Calculated properties

crystal, symmetry, system, theory, remark, result
DyAl3B4O12, R32, -, HSE06 hybrid DFT, -, maximum atom-resolved spin moment 4.917 μB
Br₂CsI (10-10) surface, R-3m, 3.7 Å film, r2SCAN meta-GGA, doubtful: a label or description may not fit the structure that was computed, electron affinity χ 3.92 eV